Al2 Dy1 Ni1 in #63
functional: r²SCAN+rVV10
bulk modulus K: 101 GPa